Computed values

GGA-PBEsol run on GaRhLa2 (No. 123) finished: resistivity times mean free path, ρλ (along c) = 10.56 10⁻¹⁶ Ω m²
r²SCAN run on Mo3WZr2 (No. 166) finished: resistivity times mean free path, ρλ (along c) = 13.23 10⁻¹⁶ Ω m²
r²SCAN run on GaInZrY (No. 99), on the lattice of ScZrInGa finished: resistivity times mean free path, ρλ (along c) = 23.42 10⁻¹⁶ Ω m²
r²SCAN run on Ag3PdHf2 (No. 99) finished: resistivity times mean free path, ρλ (along c) = 69.60 10⁻¹⁶ Ω m²
r²SCAN run on SnLa4P (No. 123) finished: resistivity times mean free path, ρλ (along c) = 23.86 10⁻¹⁶ Ω m²
r²SCAN run on hexagonal hafnium diboride finished: resistivity times mean free path, ρλ (along c) = 23.03 10⁻¹⁶ Ω m²
GGA-PBEsol run on AlTi2 (No. 189) finished: resistivity times mean free path, ρλ (along c) = 20.47 10⁻¹⁶ Ω m²
GGA-PBEsol run on Al3PtLu2 (No. 166), on the lattice of La2PtAl3 finished: resistivity times mean free path, ρλ (along c) = 11.72 10⁻¹⁶ Ω m²